Formula  System  Method  Remark  Result
fluorine-passivated Si(111) surface with one F per outermost Si atom  Zr atom (in Cl3Zr; bonded to 3 Cl, and to 2 F of the surface) of reacted ZrCl4 (split into Cl3FZr (with F from the slab, on F) and Cl (on Si)), surface coverage 0.87 nm⁻²  PBEsol ΔSCF on r2SCAN+rVV10 geometries  not checked against measurements; an idealized termination; other products may be lower; less sure, as electrons probably drifted into a level that the hole pulls down; less sure for a transition metal in a compound  E_B(Zr 3d5/2) − E_B(Zr 3d5/2 of Zr bonded to 4 Cl in gas-phase ZrCl4) -0.62 eV
hydroxylated anatase TiO2 (001) facet with 4.7 singly coordinated OH groups per nm²  Zr atom (in C11H24N3Zr; bonded to 3 N and 5 C, and to O of the surface) of reacted ZrCp(NMe2)3 (turned into C11H24N3Zr (with H from the slab, on O)), surface coverage 0.78 nm⁻²  PBEsol ΔSCF on r2SCAN+rVV10 geometries  not checked against measurements; the real surface's full reconstruction is left out; other products may be lower; less sure for a transition metal in a compound  shift in Zr 3d5/2 binding energy from Zr bonded to 3 N and 5 C in gas-phase ZrCp(NMe2)3 0.43 eV
hydroxylated m-ZrO2(-111) at a bridging OH coverage of 4.5 nm⁻²  Zr atom (in C2H6NZr; bonded to N, and to 4 O of the surface) of the adsorbed product of the step O-H* + (O)2Zr(NMe2)2* → (O)3Zr(NMe2)* + HNMe2 (earlier: Zr(NMe2)4 binds at O-H and loses NMe2 as HNMe2, then the grafted group loses NMe2 as HNMe2 to another O-H), surface coverage 0.75 nm⁻²  r2SCAN ΔSCF on r2SCAN+rVV10 geometries  its lab check passed, but had no case like this; the product may have lower forms; less sure for a transition metal in a compound  zirconium 3d5/2 core-electron binding energy shift (ΔCEBE) from the same level in the substrate -1.12 eV; ΔBE_initial(Zr 3d5/2) vs. substrate peak -1.33 eV; ΔBE_final(Zr 3d5/2) vs. substrate peak 0.21 eV
bare CoSi2(111), ending in a Si-Co-Si trilayer  Zr atom (bonded to 3 N and C, and to 3 Co of the surface) of intact adsorbed ZrCp(NMe2)3, coverage 0.91 per nm²  PBEsol ΔSCF on r2SCAN+rVV10 geometries  not checked against measurements; partly dissociated, with a bond stretched by over 18%; less sure for a transition metal in a compound  core-level Zr 3d5/2 binding-energy shift (relative to Zr bonded to 3 N and 5 C in gaseous ZrCp(NMe2)3, after adding the adsorbate-free surface's work function) 0.37 eV
Ge(100)-(2×1), with one H on each dimer atom  Zr atom (in C9H17N2Zr; bonded to 2 N and 5 C, and to Ge of the surface) of the adsorbed product of the step Ge-H* + ZrCp(NMe2)3 → Ge-Zr(C5H5)(NMe2)2* + HNMe2, coverage 0.78 per nm²  HSE06 ΔSCF on r2SCAN+rVV10 geometries  not checked against measurements; the product may have lower forms; less sure for a transition metal in a compound  shift in Zr 3d5/2 binding energy from Zr bonded to 3 N and 5 C in gas-phase ZrCp(NMe2)3 -0.37 eV
(101) surface of α-cristobalite SiO2 with a single-silanol density of 4.9 nm⁻²  Zr atom (in C6H18N3O3Zr; bonded to 3 N, and to 2 O of the surface) of the adsorbed product of the step O-Zr(NMe2)3* + O3 → O-Zr(NMe2)2(NMeCH2-OOOH)* (earlier: Zr(NMe2)4 binds at O-H and loses NMe2 as HNMe2), surface coverage 0.61 nm⁻²  HSE06 ΔSCF on r2SCAN+rVV10 geometries  not checked against measurements; the product may have lower forms; less sure for a transition metal in a compound  Zr 3d5/2 CLS relative to Zr bonded to 4 N in gaseous TDMAZ 1.25 eV
(0001) face of hexagonal-phase La2O3 after hydroxylation, with OH at an areal density of 10.0 nm⁻²  Zr atom (in C6H18N3Zr; bonded to 3 N, and to 3 O of the surface) of the adsorbed product of the step O-H* + Zr(NMe2)4 → O-Zr(NMe2)3* + HNMe2, surface coverage 0.83 nm⁻²  PBEsol ΔSCF on r2SCAN+rVV10 geometries  not checked against measurements; one of several forms of this termination; the surface is metastable, as it has a lower form; the product may have lower forms; a little less sure, as it converged slowly; less sure for a transition metal in a compound  Zr 3d5/2 CLS relative to Zr bonded to 4 N in gaseous TDMAZ -1.33 eV
hydroxyl-covered MgO(111) bearing 13.1 bridge-bonded OH per nm²  Zr atom (bonded to 4 Cl, and to 3 O of the surface) of intact adsorbed ZrCl4, surface coverage 1.09 nm⁻²  r2SCAN ΔSCF on r2SCAN+rVV10 geometries  not checked against measurements; less sure for a transition metal in a compound  E_B(Zr 3d5/2) − E_B(Zr 3d5/2 of Zr bonded to 4 Cl in gas-phase ZrCl4) -4.34 eV; initial-state contribution to the Zr 3d5/2 core-level shift relative to Zr bonded to 4 Cl in gas-phase ZrCl4 -3.26 eV; Zr 3d5/2 final-state shift (screening part only) vs. Zr bonded to 4 Cl in ZrCl4(g) -1.08 eV
hydroxylated monoclinic HfO2(-111), with 2.3 terminal OH and 2.3 bridging OH per nm²  Zr atom (in H2O2Zr; bonded to 2 O, and to 2 O of the surface) of the adsorbed product of the step O-H* + O-Zr(OH)3* → (O)2Zr(OH)2* + H2O (earlier: ZrCl4 binds at O-H and loses Cl as HCl, then H2O replaces the grafted group's Cl with OH, releasing HCl (three times)), coverage 0.76 per nm²  HSE06 ΔSCF on r2SCAN+rVV10 geometries  not checked against measurements; the product may have lower forms; less sure for a transition metal in a compound  E_B(Zr 3d5/2) − E_B(Zr 3d5/2 of Zr bonded to 4 Cl in gas-phase ZrCl4) -2.35 eV